Crystal; Case; Theory; Mean coordination bond length ⟨Ag–N(amine)⟩ [Å]; ⟨r(Ag–O_OH)⟩ [Å]; Number of solute–outer water hydrogen bonds with the solute as donor; H-bond count with outer waters (solute as acceptor)
aqueous [Ag(C2H8N2)(OH)]; "T-shaped, singlet, ligand bound by 2 amine N; ligand, in any protonation state: ethylenediamine"; B3LYP-D4/C-PCM with 12 explicit outer waters; 2.373; 2.160; 3; 2